DFT results

Formula	Space group	Theory	Result
cubic Fe1 Nb6 Pt1	Pm3̄, no. 200	r2SCAN+rVV10	volume 16.9 Å³/atom
TiO₂(112) (I4₁/amd) grown on Si₃Ge(112) (P4̄m2) [diamond structure (110)], fit 3	-	r2SCAN+rVV10	work of separation 1.42 J/m²; shortest distance across 1.66 Å; interface dipole 0.686 eV